DFT results

(1 1 0) orthorhombic Cu3Sn surface (Cmcm, no. 63), outermost layer Sn, subsurface Cu and Cu; r2SCAN; WF: 4.50 eV
(10-10) hexagonal CaCdSn surface (P-62m, no. 189), outermost layer Cd, subsurface Sn; r2SCAN; WF: 3.98 eV
(1 0 0) tetragonal TaW surface (P4/nmm, no. 129), outermost layer a half layer of TaW, subsurface TaW; r2SCAN; WF: 4.13 eV
(10-11) rhombohedral Y2Rh3Pt surface (R-3m, no. 166), outermost layer Y, subsurface Rh2Pt; r2SCAN; WF: 2.31 eV
(11-20) hexagonal Sc6FeAs2 surface (P-62m, no. 189), outermost layer 2 Sc, subsurface FeAs2; r2SCAN; WF: 3.07 eV
(0 4 1) orthorhombic Tm2ReB6 surface (Pbam, no. 55), outermost layer B, subsurface 2 B; r2SCAN; WF: 3.92 eV
(1 0 0) cubic Ti3NiAl2N surface (Fd-3m, no. 227), outermost layer 4 Ti, subsurface Ti; r2SCAN; WF: 3.78 eV
(2 0 -1) monoclinic MnIr2 surface (Cm, no. 8), outermost layer 3 Ir, subsurface Mn2Ir; r2SCAN; WF: 5.44 eV